When gaseous CF3CHFCF3 (name: 1,1,1,2,3,3,3-heptafluoropropane) is calculated with B2GP-PLYP-D3(BJ)//ωB97X-D3(BJ), the vertical ionization energy is 13.63 eV and the adiabatic ionization energy is 12.35 eV.

When gaseous InMeF(dmp) (name: (3-dimethylaminopropyl)fluoro(methyl)indium) is calculated with r2SCAN-D4//ωB97X-D3(BJ) (remark: not checked against measurements), the vertical ionization energy is 8.28 eV and the adiabatic ionization energy is 7.44 eV.